When YTh$_3$N$_4$ (Pm$\bar{3}$m, no. 221) is calculated with DFT (PBEsol) (remark: doubtful), the enthalpy of mixing ΔH$_{mix}$ from the Fm$\bar{3}$m end members ThN and YN is 16.05 meV/atom.